formula	system	method	remark	result
F-passivated 2×1 Si(100) surface with each dimer atom capped by a single F	one impact of a neutral 25 eV Xe atom, normal incidence at 0 K, aimed 0.1 Å off the highest Si, the path missing an F 1.5 Å above the top by 0.59 Å and a top-level Si by 0.10 Å, z measured downward from the host's highest atom, negative above it	r2SCAN molecular dynamics	one trajectory, not a mean	projectile kinetic energy E_k at time 1.3 fs 25.01 eV; projectile kinetic energy E_k at time 11.6 fs 24.92 eV; projectile kinetic energy E_k at time 22.4 fs 24.03 eV; projectile kinetic energy E_k at time 33.6 fs 19.62 eV; projectile kinetic energy E_k at time 36.1 fs 18.24 eV; projectile kinetic energy E_k at time 46.2 fs 13.99 eV
monolayer of WS2	one impact of a neutral 15 eV Ar atom, incident along the normal, aimed at a point 0.1 Å from the highest W atom, on a line that passes 1.77 Å from S at the top and 1.80 Å from S at the top, slab at 0 K, depths below the host's highest atom, negative above it	r2SCAN molecular dynamics	one trajectory, not a mean	projectile kinetic energy E_k at time 1.3 fs 15.02 eV; projectile kinetic energy E_k at time 8.9 fs 14.86 eV; projectile kinetic energy E_k at time 16.7 fs 13.71 eV; projectile kinetic energy E_k at time 25.2 fs 9.26 eV; projectile kinetic energy E_k at time 31.6 fs 4.33 eV; projectile kinetic energy E_k at time 50.4 fs 0.18 eV
α-quartz SiO2(0001) with 9.7 geminal silanols per nm², after 6.3 exchanges per nm² of OH for Cl	one impact of a neutral 25 eV Ar atom, incident along the normal, aimed at a point 0.1 Å from the highest Si atom, on a line that passes 1.97 Å from Cl 2.7 Å above the top and 1.32 Å from H 1.7 Å above the top, slab at 0 K, depths below the host's highest atom, negative above it	r2SCAN molecular dynamics	the total energy wasn't well conserved; one trajectory, not a mean	projectile kinetic energy E_k at time 382.4 fs 0.87 eV
pristine monoclinic HfO2(-111)	one impact of a neutral 50 eV Ar atom, incidence at 75° to the normal, projectile path 1.67 Å from Hf 0.9 Å under the surface top and 1.94 Å from O 0.4 Å under the surface top, 0 K slab, depths from the highest atom of the host, negative above it	r2SCAN molecular dynamics	one trajectory, not a mean	projectile kinetic energy E_k at time 133.2 fs 47.42 eV
bare non-crystalline Al2O3	one impact of a neutral 15 eV Ar atom, at normal incidence, aim 0.1 Å from the highest Al, passing 0.10 Å from Al 0.5 Å beneath the top and 1.69 Å from O at the top, slab at T = 0 K, depths relative to the highest host atom (positive below, negative above)	r2SCAN molecular dynamics	the total energy wasn't well conserved; one trajectory, not a mean; a learned potential made the glass	projectile kinetic energy E_k at time 1.3 fs 15.03 eV; projectile kinetic energy E_k at time 8.9 fs 15.04 eV; projectile kinetic energy E_k at time 16.6 fs 14.80 eV; projectile kinetic energy E_k at time 24.4 fs 12.65 eV; projectile kinetic energy E_k at time 31.7 fs 3.79 eV; projectile kinetic energy E_k at time 41 fs 0.52 eV
(2×1) O overlayer of 0.5 ML coverage on Mo(110), O in threefold hollows	one impact of a neutral 50 eV Ar atom, 0° incidence, aimed 0.1 Å from the midpoint of the widest opening between the uppermost atoms, line of flight 1.57 Å from a Mo atom lying 0.1 Å beneath the top and 1.60 Å from another Mo atom lying 0.1 Å beneath the top, T_slab = 0 K, depths below the topmost host atom (negative above)	r2SCAN molecular dynamics	one trajectory, not a mean	projectile kinetic energy E_k at time 132 fs 7.28 eV
free monolayer of h-BN	one impact of a neutral 5 eV F atom, incident along the normal, aimed at a point 0.1 Å from the highest B atom, on a line that passes 0.10 Å from B at the top and 1.38 Å from N at the top, slab at 0 K, depths below the host's highest atom, negative above it	r2SCAN molecular dynamics	one trajectory, not a mean	projectile kinetic energy E_k at time 1.2 fs 5.42 eV; projectile kinetic energy E_k at time 9.7 fs 5.54 eV; projectile kinetic energy E_k at time 18 fs 5.60 eV; projectile kinetic energy E_k at time 26.5 fs 0.85 eV; projectile kinetic energy E_k at time 32.4 fs 0.51 eV; projectile kinetic energy E_k at time 54.7 fs 0.96 eV
Cl-terminated Si0.5Ge0.5(100)-(2×1) (one Cl per dimer atom)	one impact of a neutral 25 eV Kr atom, incident at 0° to the surface normal, trajectory 0.53 Å from Cl (height 2.0 Å above the top) and 1.22 Å from a top-level Ge, 0 K slab, depth zero at the host's highest atom and increasing inward	r2SCAN molecular dynamics	one trajectory, not a mean	projectile kinetic energy E_k at time 61.5 fs 4.26 eV; projectile kinetic energy E_k at time 82.9 fs 3.55 eV; projectile kinetic energy E_k at time 187 fs 0.54 eV; projectile kinetic energy E_k at time 313 fs 0.55 eV; projectile kinetic energy E_k at time 397 fs 0.83 eV; projectile kinetic energy E_k at time 523 fs 1.01 eV
pristine W(100)	one impact of a neutral 8 eV He atom, normal incidence, impact parameters 1.87 Å to top-layer W and 0.60 Å to W at depth 1.5 Å, slab at 0 K, depth measured from the topmost host atom, positive inward	r2SCAN molecular dynamics	one trajectory, not a mean	projectile kinetic energy E_k at time 21.7 fs 1.22 eV; projectile kinetic energy E_k at time 27.3 fs 2.69 eV; projectile kinetic energy E_k at time 37.7 fs 4.57 eV; projectile kinetic energy E_k at time 45.8 fs 6.39 eV; projectile kinetic energy E_k at time 49.5 fs 6.91 eV; projectile kinetic energy E_k at time 56.5 fs 7.24 eV
bare non-crystalline InGaZnO4	one impact of a neutral 15 eV Ar atom, at normal incidence, lateral offsets 0.86 Å from O (2.0 Å down from the top) and 1.02 Å from Zn (2.0 Å down from the top), surface at 0 K, at F_max on the projectile	r2SCAN molecular dynamics	the total energy wasn't well conserved; one trajectory, not a mean; a learned potential made the glass	kinetic energy carried by the projectile 2.44 eV
HCl-dosed β-Si3N4(0001) (2.7 nm⁻² HCl on 6.0 nm⁻² NH2 and 6.0 nm⁻² NH)	one impact of a neutral 25 eV Ar atom, incident along the normal, on a line that passes 1.67 Å from Cl 1.9 Å above the top and 1.51 Å from H 0.5 Å above the top, slab at 0 K, depths below the host's highest atom, negative above it	r2SCAN molecular dynamics	one trajectory, not a mean	projectile kinetic energy E_k at time 1.2 fs 25.01 eV; projectile kinetic energy E_k at time 7.1 fs 24.92 eV; projectile kinetic energy E_k at time 13 fs 24.32 eV; projectile kinetic energy E_k at time 19 fs 22.24 eV; projectile kinetic energy E_k at time 25.2 fs 19.48 eV; projectile kinetic energy E_k at time 31.8 fs 19.29 eV
Cu(111) surface, bare before 9.1 Cl per nm² were added	one impact of a neutral 15 eV Ar atom, incident along the normal, aimed at a point 0.1 Å from the highest atom, which is Cl, on a line that passes 0.11 Å from Cl 1.6 Å above the top and 1.10 Å from Cu 0.4 Å below the top, slab at 0 K, depths below the host's highest atom, negative above it	r2SCAN molecular dynamics	one trajectory, not a mean	projectile kinetic energy E_k at time 92 fs 1.01 eV; projectile kinetic energy E_k at time 118.8 fs 1.06 eV
pristine Ru(0001)	one impact of a neutral 75 eV Ar atom, normal impact on a slab at 0 K, aimed 0.1 Å away from the topmost Ru, with a top Ru atom 0.10 Å off the incident axis and another Ru, 2.0 Å deep, 1.48 Å off it, signed depth from the topmost host atom, negative outward	r2SCAN molecular dynamics	one trajectory, not a mean	projectile kinetic energy E_k at time 0.7 fs 75.03 eV; projectile kinetic energy E_k at time 4.1 fs 74.99 eV; projectile kinetic energy E_k at time 7.5 fs 74.90 eV; projectile kinetic energy E_k at time 10.9 fs 73.85 eV; projectile kinetic energy E_k at time 14.5 fs 59.62 eV; projectile kinetic energy E_k at time 17.8 fs 6.58 eV
bare anatase TiO2(101)	one impact of a neutral 25 eV Ar atom, incident along the normal, aimed at a point 0.1 Å from the highest Ti atom, on a line that passes 1.58 Å from O at the top and 0.10 Å from Ti 0.9 Å below the top, slab at 0 K, depths below the host's highest atom, negative above it	r2SCAN molecular dynamics	one trajectory, not a mean	projectile kinetic energy E_k at time 45.8 fs 2.32 eV; projectile kinetic energy E_k at time 62.7 fs 2.85 eV; projectile kinetic energy E_k at time 79.3 fs 2.87 eV; projectile kinetic energy E_k at time 96 fs 2.85 eV; projectile kinetic energy E_k at time 114.4 fs 2.83 eV